* beta-Ge3N4 (P63/m), neutral vacant nitrogen site (site 2 of 2), N-rich limit, 28-atom supercell: MACE-MPA-0 (machine-learned potential) defect formation energy 1.94 eV
* marcasite-type RuAs2, neutral antisite arsenic on the ruthenium sublattice, Ru-rich limit, 24-atom supercell: r²SCAN defect formation energy 5.06 eV